First-principles data

amorphous HfO2 with 6.7 OH/nm², reaction O-H* + MoCl5 → O-MoCl4* + HCl, cell footprint 1.19 nm²
functional: optB88-vdW//r²SCAN+rVV10
remark: r2SCAN+rVV10 missed its lab check on barriers; includes a rearrangement of the surface; one patch of a glass that a learned potential made; the saddle may be that of another motion
activation barrier from the adsorbed state: 0.83 eV

methylated a-SiO2 (SiOCH model) with 2.8 Si-CH3 and 1.4 OH per nm², reaction OH* + imidazole → N2C3H3* + H2O, cell footprint 1.45 nm²
functional: rev-vdW-DF2//r²SCAN+rVV10
remark: r2SCAN+rVV10 missed its lab check on barriers; one patch of a glass that a learned potential made; the slab may have a lower form
activation barrier from the adsorbed state: 2.35 eV
energy of the transition state with respect to the separated reactants: 1.32 eV

4H-SiC(0001) with each outermost Si atom capped by a single OH, reaction OH* + BuSH → SBu* + H2O (BuSH = butanethiol), cell footprint 0.98 nm²
functional: ωB97M-V//r²SCAN+rVV10
remark: r2SCAN+rVV10 missed its lab check on barriers; a higher saddle may lie on the way; on the hexagonally stacked one of this polytype's two terraces
activation barrier from the adsorbed state: 3.44 eV
energy of the transition state with respect to the separated reactants: 2.87 eV

amorphous TiO2 with 4.1 OH/nm², reaction O-H* + HfCpCl3 → O-Hf(C5H5)Cl2* + HCl (HfCpCl3 = trichloro(cyclopentadienyl)hafnium), cell footprint 1.46 nm²
functional: HSE06-D3(BJ)//r²SCAN+rVV10
remark: r2SCAN+rVV10 missed its lab check on barriers; one patch of a glass that a learned potential made
activation barrier from the adsorbed state: 0.68 eV
energy of the transition state with respect to the separated reactants: -1.34 eV